Calculated properties

Formula  Symmetry  Theory  Result
C₄H₈Br₂CuN₂O₄  C2/c  r2SCAN+rVV10  hole mass (at 6° from c) 7.3 m_e; hole mass (at 6° from the normal to the bc plane) 15 m_e; hole mass (along b) 15 m_e
CaAgCrF6  P-31c  r2SCAN+U  hole mass (in the ab plane) 8.4 m_e; hole mass (along c) 5.3 m_e